rhombohedral NaCoF₆ [R3̄m, #166] by r2SCAN+U -> valence-band separation E_v1 − E_v2 within the VBM spin channel 0.10 eV
tetragonal Rb₂NiO₂ [I4/mmm, #139] by r2SCAN+U -> valence-band separation E_v1 − E_v2 within the VBM spin channel 0.00 eV